Computed values

DFT-r2SCAN predicts that trigonal PtCu5In4 (P3m1, #156) (remark: doubtful: it includes the strain energy of another functional's geometry) has an E_form of 0.20 eV atom⁻¹.
PET-OMAD-S (machine-learned potential) predicts that orthorhombic Mg5Cd (Amm2, #38) (lattice parameters set to Mg5In values) has a VRH shear modulus G of 17.31 GPa, a Hill Young's modulus EH of 44.45 GPa, a ν_VRH of 0.284, a longitudinal sound velocity vl (polycrystalline) of 4.450 km s⁻¹, a transverse sound velocity vt of the polycrystalline aggregate of 2.443 km s⁻¹ and a Debye temperature ΘD from the average sound velocity of 288.0 K.
DFT-HSE06 gives Sc2CuAlO5 (P3m1) (on the lattice of Sc2CuGaO5) a calculated direct gap Eg,dir of 1.377 eV.
DFT-r2SCAN predicts that trigonal Pb5ZnSe5Te (P3, #143) has a me* of 0.65 mₑ.
PET-OMat-S (machine-learned potential) predicts that hexagonal BaAu3Ni2 (P6/mmm, #191) has a B0 of 93 GPa.
DFT-HSE06 gives orthorhombic LaSeBr (Pnma, #62) a V/N of 27.6 Å³ per atom.
DFT-r2SCAN gives tetragonal ordered YSe0.8S0.2 (I4/mmm, #139) an E_form of -2.08 eV atom⁻¹.
DFT-HSE06 predicts that trigonal MgCdZn2Te4 (P3m1, #156) has a calculated bandgap energy of 2.01 eV.